First-principles data

1. orthorhombic InRbH2 (Cmcm), start: r²SCAN: G0W0 from r2SCAN G0W0-corrected r2SCAN minimum direct band gap 1.98 eV, energy difference between the lowest direct and fundamental quasiparticle gaps (G₀W₀, r²SCAN starting point) 0.02 eV